DFT results

compound	space group	case	theory	remark	substitution energy [eV]
Al3Rh2Ru	P4/mmm, No. 123	Al-site Zn (ZnAl) (8-fold site), site fraction 1/12	HSE06	-	1.54
Al2SrSe4	Cccm, No. 66	Al-site Ge (GeAl), site fraction 1/16	r2SCAN	-	2.81
NbHf4C5	R-3m, No. 166	C-site N (NC) (site 3 of 3), site fraction 1/20	SevenNet-0 (machine-learned potential)	-	-1.53
Pd2Mg4Ca	P4_2/mnm, No. 136	Mg-site Sn (SnMg), site fraction 1/16	SG4	doubtful: it includes the strain energy of another functional's geometry	-0.81
Mg3Rb2GeP4	C222, No. 21	P-site C (CP), site fraction 1/16	HSE06	-	3.69
Ga9Zn2Ca3	C2/m, No. 12	Ca-site Ba (BaCa) (12-fold site), site fraction 1/6	HSE06	-	0.21
PdYGe2	P2_1/m, No. 11	Y-site Zr (ZrY), site fraction 1/8	r2SCAN+SOC	doubtful: it includes the strain energy of another functional's geometry	1.29
Ti8N4O	P-4m2, No. 115	N-site P (PN) (site 2 of 3), site fraction 1/8	rMS-RPBEl	doubtful: it includes the strain energy of another functional's geometry	3.21
Be2Zn4SeTe5	Cm	Li substituting for Zn (site 4 of 4), 1 in 12	MACE-MPA-0 (machine-learned potential)	-	-0.26
Pt3Mg	Cmmm, No. 65	Mg-site Li (LiMg), site fraction 1/8	r2SCAN	-	0.44
chalcopyrite CuAlSe2	I-42d	Br substituting for Se, 1 in 16	HSE06	doubtful: it includes the strain energy of another functional's geometry	2.42
YKSiS4	P2_1, No. 4	Y-site Ba (BaY), site fraction 1/4	PBEsol	-	2.04